LAK on r2SCAN geometries predicts that an O atom (bonded to 2 Ga and 1 Zn; 2.83 Å from the defect) at interstitial H (charge -1; as H on metal; nearest metals Ga at 1.6 Å, Ga at 2.7 Å, Zn at 3.0 Å, Zn at 3.0 Å and Ga at 3.1 Å) in amorphous gallium zinc oxide with an atomic Ga:Zn ratio of 2:1 (remark: such values missed their lab check; a learned potential made the glass; usually not the lowest form at this charge) has a quadrupole coupling C_Q of ¹⁷O of 5.02 MHz. r2SCAN with semicore states gives an O atom (bonded to 4 In at 2.17 to 2.23 Å) in amorphous indium zinc oxide with an atomic In:Zn ratio of 5:1 (defect-free, quenched sample 3) (remark: such values missed their lab check; a learned potential made the glass) a quadrupole coupling C_Q of ¹⁷O of 1.47 MHz. LAK on r2SCAN geometries predicts that an O atom (bonded to 3 In at 2.05 to 2.21 Å) in amorphous indium zinc oxide with an atomic In:Zn ratio of 2:1 (defect-free, quenched sample 3) (remark: such values missed their lab check; a learned potential made the glass) has a quadrupole coupling C_Q of ¹⁷O of 2.69 MHz. r²SCAN gives an O atom (bonded to 3 Ga; 2.50 Å from the defect) at an O vacancy holding two H (charge +2; as one H on metal and a hydroxyl; the missing O was bonded to 3 Ga; nearest metals Ga at 1.8 Å, Ga at 2.1 Å, Ga at 2.1 Å, Ga at 3.1 Å and Ga at 3.6 Å) in amorphous indium gallium oxide with an atomic In:Ga ratio of 1:5 (remark: such values missed their lab check; a learned potential made the glass) a quadrupole coupling C_Q of ¹⁷O of 5.15 MHz and a field-gradient asymmetry η of 0.85. r²SCAN gives an O atom (bonded to 2 In and 1 Ga; 2.24 Å from the defect) at an O vacancy (charge +2; the missing O was bonded to 3 In; nearest metals In at 1.8 Å, In at 2.4 Å, In at 2.5 Å, In at 3.2 Å and In at 3.3 Å) in amorphous In-Ga-Zn-O (In:Ga:Zn = 10:1:1) (remark: such values missed their lab check; a learned potential made the glass) a quadrupole coupling C_Q of ¹⁷O of 5.53 MHz and a field-gradient asymmetry η of 0.51. LAK on r2SCAN geometries predicts that an O atom (bonded to 3 In and 1 Zn; 2.84 Å from the defect) at an O vacancy holding one H (charge -1; as H on metal; the missing O was bonded to 2 In and 2 Zn; nearest metals In at 2.2 Å, In at 2.3 Å, Zn at 2.4 Å, Ga at 2.9 Å and Zn at 3.0 Å) in amorphous In-Ga-Zn-O (In:Ga:Zn = 2:1:3) (remark: such values missed their lab check; a learned potential made the glass; it may ionize in a larger cell; metals trap two of the electrons, and in HSE06 such forms are almost never as stable as charge +1) has a quadrupole coupling C_Q of ¹⁷O of -2.02 MHz. HSE06 on r2SCAN geometries gives an O atom (bonded to 2 In and 2 Ga; 2.51 Å from the defect) at an O vacancy holding two H (charge 0; as two H on metals; the missing O was bonded to 1 In and 2 Ga; nearest metals Ga at 1.9 Å, Ga at 2.0 Å, In at 2.5 Å, In at 3.1 Å and In at 3.3 Å) in amorphous indium gallium oxide with an atomic In:Ga ratio of 2:1 (remark: such values missed their lab check; a learned potential made the glass) a quadrupole coupling C_Q of ¹⁷O of -2.41 MHz. LAK on r2SCAN geometries predicts that an O atom (bonded to 2 In and 2 Ga; 2.77 Å from the defect) at an O vacancy holding one H (charge +1; as H on metal; the missing O was bonded to 3 In; nearest metals In at 2.2 Å, In at 2.5 Å, In at 2.6 Å, In at 2.8 Å and Ga at 3.0 Å) in amorphous indium gallium oxide with an atomic In:Ga ratio of 3:1 (remark: such values missed their lab check; a learned potential made the glass) has a quadrupole coupling C_Q of ¹⁷O of 3.21 MHz. LAK on r2SCAN geometries predicts that an O atom (of a hydroxyl; neighbours In at 2.14 Å (which has 6 O), In at 2.21 Å (5 O); H at 0.985 Å; 0.99 Å from the defect) at interstitial H (charge -1; as a hydroxyl; nearest metals In at 2.6 Å, In at 2.7 Å, In at 2.7 Å, In at 3.0 Å and In at 3.1 Å) in amorphous In-Ga-Zn-O (In:Ga:Zn = 4:1:1) (remark: such values missed their lab check; a learned potential made the glass; it may ionize in a larger cell; metals trap two of the electrons, and in HSE06 such forms are almost never as stable as charge +1) has a quadrupole coupling C_Q of ¹⁷O of -5.04 MHz and a field-gradient asymmetry η of 0.57. r²SCAN predicts that an O atom (bonded to 1 Ga and 2 Zn; 3.36 Å from the defect) at an O vacancy holding one H (charge -1; as H on metal; the missing O was bonded to 2 Ga and 1 Zn; nearest metals Zn at 1.8 Å, Ga at 1.9 Å, Ga at 2.1 Å, Zn at 2.7 Å and Ga at 3.4 Å) in amorphous gallium zinc oxide with an atomic Ga:Zn ratio of 1:2 (remark: such values missed their lab check; a learned potential made the glass; metals trap two of the electrons, and in HSE06 such forms are almost never as stable as charge +1) has a quadrupole coupling C_Q of ¹⁷O of 5.36 MHz and a field-gradient asymmetry η of 0.38. HSE06 on r2SCAN geometries gives an O atom (bonded to 3 In and 1 Ga; 3.68 Å from the defect) at an O vacancy holding one H (charge -1; as H on metal; the missing O was bonded to 2 In and 2 Zn; nearest metals Zn at 1.7 Å, In at 1.9 Å, Zn at 2.2 Å, In at 2.4 Å and Zn at 3.3 Å) in amorphous In-Ga-Zn-O (In:Ga:Zn = 3:1:1) (remark: such values missed their lab check; a learned potential made the glass; it may ionize in a larger cell; metals trap two of the electrons, and in HSE06 such forms are almost never as stable as charge +1) a quadrupole coupling C_Q of ¹⁷O of -3.84 MHz. HSE06 on r2SCAN geometries gives an O atom (bonded to 1 In and 2 Ga; 3.34 Å from the defect) at interstitial H (charge -1; as a hydroxyl; nearest metals Zn at 2.4 Å, Ga at 2.4 Å, Ga at 2.4 Å, Ga at 2.5 Å and Ga at 2.7 Å) in amorphous In-Ga-Zn-O (In:Ga:Zn = 1:4:1) (remark: such values missed their lab check; a learned potential made the glass; metals trap two of the electrons, and in HSE06 such forms are almost never as stable as charge +1; includes a lasting rearrangement of the glass) a quadrupole coupling C_Q of ¹⁷O of 5.76 MHz.